First-principles data

Calculations on Co3GaY2 (P63/mmc, no. 194) with DFT (r2SCAN) yield a C_abs/V of a small sphere in water (400–700 nm) of 15 μm²/μm³ and a C_abs/V of a small sphere in water (700–1350 nm) of 4.3 μm²/μm³.

Calculations on Ti2In2C (R-3m) with DFT (r2SCAN) yield a resistivity–mean free path product along the worst axis of 64.2 ×10⁻¹⁶ Ω m².